First-principles data

compound & functional & remark & bond strength (BDE, 0 K) [eV] \\
\hline
cleavage of the TiCl$_{4}$–AsH$_{3}$ bond in gas-phase TiCl$_{4}$(AsH$_{3}$) & r2SCAN-D4//ωB97X-D3(BJ) & not checked against measurements & 0.02 \\
Au + OH dissociation channel of the isolated Au(OH) molecule & CCSD(T)//ωB97X-D3(BJ) & not checked against measurements & 2.37 \\